DFT results

Within r2SCAN+rVV10, the band of the Hf-Cl stretch of Cl bonded to Hf (mixed with the motion of the slab's own bonds; 2 modes per cell) at the reacting site before the step HfCl3* → HfCl2* + Cl* (earlier: HfCl4 dissociates at its bond to Cl) on bare α-Al2O3(0001) (1.4 nm² cell) (remark: such values missed their lab check in r2SCAN+rVV10; other bonds also changed, which the equation doesn't show; less sure, as it couples to atoms that were held) is found to have a harmonic wavenumber (intensity-weighted mean) of 384 cm-1.
Within PBEsol, the band of the bend of OH bonded to two Zn (the higher in wavenumber of 2 such; one mode per cell) at the reacting site before the step O-H* + O-ZnEt* → (O)2Zn* + C2H6 (earlier: ZnEt2 binds at O-H and loses Et as C2H6) on a-InGaZnO4 surface at a coverage of 6.9 OH/nm² (slab model with a cell area of 1.2 nm²) (remark: such values missed their lab check in r2SCAN+rVV10; one small patch, and a learned potential made the glass) is found to have a harmonic wavenumber of 763 cm-1.